Computed values

Q: What does phonons alone in r2SCAN, at 300 K give for MoAlB MAB phase in Cmcm, No. 63?
A: The r2SCAN electron mean free path at 300 K is 12.3 nm.

Task: estimate the phonons alone in r2SCAN, at 300 K result for orthorhombic Lu₃As₂Te in Immm, No. 71.
Answer: r2SCAN electron mean free path at 300 K 11.8 nm

Q: What does phonons alone in r2SCAN, at 300 K give for orthorhombic ScGaAl₃ in Cmmm, No. 65?
A: The r2SCAN electron mean free path at 300 K is 14.1 nm.

Task: estimate the phonons alone in r2SCAN, at 300 K result for tetragonal ordered Mg₀.₄Zn₀.₆Pd in P4/mmm, No. 123.
Answer: r2SCAN electron mean free path at 300 K 29.1 nm

Task: estimate the phonons alone in r2SCAN, at 300 K result for YbGa in Pm-3m.
Answer: r2SCAN electron mean free path at 300 K 7.6 nm

Q: What does phonons alone in r2SCAN, at 300 K give for cubic LiMgPdIn in F4̄3m, No. 216?
A: The r2SCAN electron mean free path at 300 K is 17.6 nm.

Task: estimate the phonons alone in r2SCAN, at 300 K result for Ti₂SiC MAX phase.
Answer: r2SCAN electron mean free path at 300 K 7.8 nm

Task: estimate the phonons alone in r2SCAN, at 300 K result for tetragonal BaGa₃Al in I4̄m2, No. 119.
Answer: r2SCAN electron mean free path at 300 K 11.5 nm